[PBE] BiSBr, sheet: frequency of the lowest Γ-point optical mode (negative values denote imaginary frequencies) = -28.42 cm-1
[PBE+U] ZnGeVO4 [Pnma]: highest spin magnetic moment among all atomic sites = 2.720 μ_B